Simulation summary

gaseous ScBr by PBE0-D3(BJ) (remark: a ground state's spin is unsure) => interatomic distance between the central scandium atom and the bromine atom of the ligand 2.406 angstrom, IAO atomic charge at the Sc centre 0.43 e, atoms-in-molecules (AIM) charge of the central Sc atom 0.70 e
gaseous ScBr2(NH2), name: amidodibromoscandium by ωB97X-D3(BJ) => central atom–ligand distance d(Sc–Br) 2.447 angstrom, R_Sc–N 1.936 angstrom, bond angle ∠(Br–Sc–Br) 128 degrees, bond angle ∠(Br–Sc–N) 116 degrees
gas-phase insertion reaction of SiH2 with ScBr3 giving Sc(SiH2Br)Br2 by ωB97X-D3(BJ) => bond length r(Sc–Br) (reactant 1, reacting bond) 2.41 angstrom, Mayer bond order of the reacting Sc-Br bond in the first reactant 1.12, net charge on the Sc atom in reactant 1 by Hirshfeld partitioning 0.59 e